Calculated properties

rev-vdW-DF2 run on BaPbO2 (#28), +1% axial strain in the [100] direction finished: energy relative to the unstrained structure = 0.479 meV atom⁻¹, applied uniaxial stress (σ > 0 for tension) = 0.885 GPa
MACE-MPA-0 (machine-learned potential) run on Sc3AlGaN5 (#44), +2.25% (010) biaxial strain finished: energy relative to the unstrained structure = 12.80 meV atom⁻¹, mean in-plane stress σ∥ (positive = tensile) = 8.190 GPa
PET-OMAD-S (machine-learned potential) run on Li3Ag3Sn2 (#25), -2% (001) biaxial strain finished: energy relative to the unstrained structure = 5.718 meV atom⁻¹, mean in-plane stress σ∥ (positive = tensile) = -2.567 GPa
DFT-LDA run on cubic CdSe (#216), +1% [110] uniaxial strain, lateral dimensions fixed finished: energy relative to the unstrained structure = 0.627 meV atom⁻¹, applied uniaxial stress (σ > 0 for tension) = 0.870 GPa
r2SCAN meta-GGA run on CsW3Cl9 (P-3), -1.6% biaxial strain in the (0001) plane finished: energy relative to the unstrained structure = 1.889 meV atom⁻¹, mean in-plane stress σ∥ (positive = tensile) = 0.237 GPa
DFT (PBE) run on NbP (I41md), +3% biaxial strain in the (001) plane finished: energy relative to the unstrained structure = 29.46 meV atom⁻¹, mean in-plane stress σ∥ (positive = tensile) = 10.11 GPa
DFT (PBE) run on Fe4GeSi3 (#146), +2% (0001) biaxial strain finished: energy relative to the unstrained structure = 11.49 meV atom⁻¹, mean in-plane stress σ∥ (positive = tensile) = 7.873 GPa
PET-OMat-S (machine-learned potential) run on Rb2MnSe2 (#72), +5.4% shear, axes [010] and [100] finished: energy relative to the unstrained structure = 2.376 meV atom⁻¹, τ_shear = 0.403 GPa